With r²SCAN+rVV10, we obtain for a short-circuited Mo(110)/Hf0.5Zr0.5O2(001)/Mo(110) capacitor with a polar Pca2_1 film (8 cation planes thick, ordered alloy, bcc Mo strained to fit the film, abrupt single-domain model, polarization counted from cubic fluorite, with 1/2 O removed and 1/2 N added for each outermost cation at its top interface, at the top electrode) (remark: this method missed its lab check; includes any change in the interface's bonding) an electron barrier change ΔΦ_n upon polarization switching (away from the electrode minus toward it) of 0.17 eV, a change in electron barrier height on polarisation reversal (away from the electrode minus towards it, rescaled to a thick film) of 0.18 eV and an effective screening length of the electrodes of 0.014 Å.
With PBEsol on r²SCAN+rVV10 geometries, we obtain for a short-circuited W(110)/Hf0.5Zr0.5O2(001)/W(110) capacitor with a polar Pca2_1 film (single-domain ordered alloy film of 8 cation planes at a biaxial strain of -1%, atomically sharp contacts to bcc tungsten strained to match it, polarization with respect to the cubic fluorite phase) (remark: the same calculation in r2SCAN+rVV10 missed its lab check; includes any change in the interface's bonding) an electron barrier change ΔΦ_n upon polarization switching (away from the electrode minus toward it) of -0.19 eV.